PBEsol run on C15 Al2Ca, neutral vacant aluminum site, calculated in a cell of 24 atoms finished: average displacement of first-nearest-neighbor atoms away from the defect site = 0.023 Å, maximum displacement of a host atom from its unrelaxed position = 0.052 Å